Q: What does PBE give for LuTaS4 [No. 115]?
A: The cell volume per atom is 20.6 Å³/atom.